First-principles data

| Formula | Case | Functional | Remark | E_ads of the molecule (negative = bound) [eV] |
|---|---|---|---|---|
| clean (111) facet of Pt | (ethylcyclopentadienyl)(pyrrolyl)ruthenium adsorbed, 1.07 nm² cell | r2SCAN+rVV10 | a lower, reacted state exists; its electronic state is in doubt | -2.33 |
| hydroxylated monoclinic ZrO2(-111), with 4.5 bridging OH per nm², carrying the product of O-H* + Ru(cymene)(chd) → O-Ru(cymene)(chd·H)* | H2 adsorbed, 1.33 nm² cell | rev-vdW-DF2//r2SCAN+rVV10 | not checked against measurements | -0.08 |
| amorphous SiO2 with 4.1 OH per nm² | HfCl4 adsorbed on a full inhibitor layer of phenol (bound by phenol + OH* → C6H5O* + H2O; 4.1 per nm²), 1.45 nm² cell | optB88-vdW//r2SCAN+rVV10 | not checked against measurements; one patch of a glass that a learned potential made; the slab has a lower form | -0.71 |
| clean amorphous HfO2 | tricarbonyl(trimethylenemethane)ruthenium adsorbed on a full inhibitor layer of aniline (bound by aniline → C6H6N* + H*; 1.7 per nm²), 1.19 nm² cell | rev-vdW-DF2//r2SCAN+rVV10 | not checked against measurements; one patch of a glass that a learned potential made | -0.64 |
| OH/H-terminated Si(100)-(2×1) (one of each per dimer, all OH on the same side of the dimer row) | HfCl4 adsorbed on a full inhibitor layer of (dimethylamino)trimethylsilane (bound by SiMe3(NMe2) + H* → SiC3H9* + C2H7N; 3.4 per nm²), 1.18 nm² cell | rev-vdW-DF2//r2SCAN+rVV10 | not checked against measurements | -0.28 |
| a-MoO3 surface (4.1 OH nm⁻²) representing the native oxide of molybdenum | H2 adsorbed on a full inhibitor layer of ethanol (bound by EtOH + OH* → C2H5O* + H2O; 3.4 per nm²), 1.46 nm² cell | HSE06-D3(BJ)//r2SCAN+rVV10 | r2SCAN+rVV10 missed its lab check on layers' densities and losses; one patch of a glass that a learned potential made | -0.15 |
| clean TiN (100) facet | bis(ethylcyclopentadienyl)manganese adsorbed, 1.16 nm² cell | optB88-vdW//r2SCAN+rVV10 | not checked against measurements; crowded by its periodic images; the adsorbed molecule has a nearly broken bond; the gas's spin state is unsure | -2.03 |
| 0.25 ML O(hcp)/Ru(0001) in the (2×2) phase | MoO2Cl2 adsorbed on a full inhibitor layer of (dimethylamino)trimethylsilane (bound by SiMe3(NMe2) → SiC3H9* + C2H6N*; 1.1 per nm²), less one molecule per cell,, 1.76 nm² cell | optB88-vdW//r2SCAN+rVV10 | not checked against measurements | -2.10 |
| amorphous Si3N4 with 4.3 NH2 and 4.3 NH per nm² | tris(methylcyclopentadienyl)yttrium adsorbed, 1.16 nm² cell | r2SCAN+rVV10 | not checked against measurements; one patch of a glass that a learned potential made; the reference surface relaxed to a lower form; the slab has a lower form | -1.46 |
| bare W(110) | tetrakis(dimethylamido)hafnium adsorbed on a full inhibitor layer of benzenethiol (bound by PhSH → C6H5S* + ½ H2; 2.0 per nm²), 1.48 nm² cell | r2SCAN+rVV10 | not checked against measurements | -0.89 |
| clean (110) facet of Mo | dicarbonyl(cyclopentadienyl)cobalt adsorbed, 1.12 nm² cell | r2SCAN+rVV10 | a structure isn't fully relaxed; the adsorbed molecule has a nearly broken bond | -4.82 |
| clean (111) facet of Cu | trichloro(cyclopentadienyl)hafnium adsorbed on a full inhibitor layer of acetic acid (bound by AcOH → C2H3O2* + ½ H2; 6.7 per nm²), less one molecule per cell,, 1.48 nm² cell | rev-vdW-DF2//r2SCAN+rVV10 | not checked against measurements; the adsorbed precursor has a lower state, perhaps behind a barrier | -0.39 |
| amorphous WO3 with 4.1 OH per nm² (a model of tungsten's native oxide), carrying the product of O-H* + Mo(MeCp)(CO)2(NO) → O-Mo(CO)2(NO)* + MeCpH | H2 adsorbed, 1.46 nm² cell | optB88-vdW//r2SCAN+rVV10 | not checked against measurements; includes a rearrangement of the surface; one patch of a glass that a learned potential made; the precursor's own reaction is doubtful | -0.35 |
| bare WC(0001), ending in W | (cyclopentadienyl)tris(dimethylamido)hafnium adsorbed, 0.88 nm² cell | r2SCAN+rVV10 | not checked against measurements | -3.50 |
| disordered RuO2 layer on Ru(0001), with 3.8 OH per nm² (a model of ruthenium's native oxide) | bis(ethylcyclopentadienyl)ruthenium adsorbed on a full inhibitor layer of butanethiol (bound by BuSH + OH* → C4H9S* + H2O; 3.8 per nm²), less one molecule per cell,, 1.57 nm² cell | optB88-vdW//r2SCAN+rVV10 | not checked against measurements; its electronic state is in doubt; one patch of a glass that a learned potential made; the reference layer relaxed to a lower form | -1.15 |
| H-covered Co(0001) (1 ML, fcc sites) | MoO2Cl2 adsorbed, 0.84 nm² cell | r2SCAN+rVV10 | not checked against measurements | -0.46 |